DFT results

tetragonal Co1 Pt9 Sc2 (P4/mmm, tetragonal) by DFT-r2SCAN → fractional change in magnetic moment per fractional change in volume 0.43, bulk modulus under hydrostatic loading 226 GPa
Pr5GeSi2 (I4/mcm) by DFT-r2SCAN (remark: 4f moments left out) → fractional change in magnetic moment per fractional change in volume 0.99, bulk modulus under hydrostatic loading 55.3 GPa
tetragonal Cr2 Mn1 V3 (P4/mmm, tetragonal) by DFT-r2SCAN → fractional change in magnetic moment per fractional change in volume 3.56, bulk modulus under hydrostatic loading 116 GPa
monoclinic Al1 Ca1 Ge5 Mn6 (Cm, monoclinic) by DFT-r2SCAN → fractional change in magnetic moment per fractional change in volume 1.17, bulk modulus under hydrostatic loading 68.0 GPa
BiMgPtO6 (P42nm) by DFT-r2SCAN → fractional change in magnetic moment per fractional change in volume 0.47, bulk modulus under hydrostatic loading 166 GPa
monoclinic Mn1 O6 Pd1 Ru1 (C2/c, monoclinic) by r2SCAN+U → fractional change in magnetic moment per fractional change in volume 0.64, bulk modulus under hydrostatic loading 147 GPa
Sr2FeVO6 (P4/mmm) by r2SCAN+U → fractional change in magnetic moment per fractional change in volume 0.24, bulk modulus under hydrostatic loading 164 GPa
orthorhombic Co1 Cr1 Ir1 W1 (Pmmm, orthorhombic) by DFT-r2SCAN → fractional change in magnetic moment per fractional change in volume 5.80, bulk modulus under hydrostatic loading 217 GPa
triclinic Ga1 In2 Mn1 O6 (P1, triclinic) by r2SCAN+U → fractional change in magnetic moment per fractional change in volume 0.26, bulk modulus under hydrostatic loading 166 GPa
Y4Al3Sn (Pmm2) by DFT-r2SCAN → fractional change in magnetic moment per fractional change in volume -0.26, bulk modulus under hydrostatic loading 66.6 GPa
Sc2Mn3Al (C2) by DFT-r2SCAN → fractional change in magnetic moment per fractional change in volume 0.83, bulk modulus under hydrostatic loading 71.1 GPa
orthorhombic Ce1 In4 Pt1 (Cmcm, orthorhombic) by DFT-r2SCAN → fractional change in magnetic moment per fractional change in volume 0.41, bulk modulus under hydrostatic loading 76.4 GPa
cubic Al1 Cr6 P1 (Pm-3, cubic) by DFT-r2SCAN → fractional change in magnetic moment per fractional change in volume 6.85, bulk modulus under hydrostatic loading 97.3 GPa
SrRhAsF (P4/nmm) by DFT-r2SCAN → fractional change in magnetic moment per fractional change in volume 7.82, bulk modulus under hydrostatic loading 72.6 GPa
monoclinic Fe1 La1 Mg1 Ni1 O6 (Pc, monoclinic) by r2SCAN+U → fractional change in magnetic moment per fractional change in volume 0.38, bulk modulus under hydrostatic loading 170 GPa
cubic Al1 Fe1 Ir1 Rh1 (F-43m, cubic) by DFT-r2SCAN → fractional change in magnetic moment per fractional change in volume 0.42, bulk modulus under hydrostatic loading 230 GPa
cubic Ba2 In1 O6 Pd1 (Fm-3m, cubic) by DFT-r2SCAN → fractional change in magnetic moment per fractional change in volume 0.15, bulk modulus under hydrostatic loading 144 GPa
cubic Co4 Ga1 S8 (F-43m, cubic) by DFT-r2SCAN → fractional change in magnetic moment per fractional change in volume 0.42, bulk modulus under hydrostatic loading 85.4 GPa
V6WCr (Cmmm) by DFT-r2SCAN → fractional change in magnetic moment per fractional change in volume 11.2, bulk modulus under hydrostatic loading 172 GPa
tetragonal Cr2 Ni1 V3 (P4/mmm, tetragonal) by DFT-r2SCAN → fractional change in magnetic moment per fractional change in volume 3.89, bulk modulus under hydrostatic loading 149 GPa
tetragonal Cu3 Zr5 (P4/mmm, tetragonal) by DFT-r2SCAN → fractional change in magnetic moment per fractional change in volume 1.72, bulk modulus under hydrostatic loading 115 GPa
tetragonal Fe1 Pt4 Si3 Y2 (P-4m2, tetragonal) by DFT-r2SCAN → fractional change in magnetic moment per fractional change in volume 0.60, bulk modulus under hydrostatic loading 164 GPa
BaCrSe3 (C2221) by r2SCAN+rVV10 → fractional change in magnetic moment per fractional change in volume 0.46, bulk modulus under hydrostatic loading 45.1 GPa
cubic Ni1 O6 Sr2 Ta1 (Fm-3m, cubic) by r2SCAN+U → fractional change in magnetic moment per fractional change in volume 2.14, bulk modulus under hydrostatic loading 159 GPa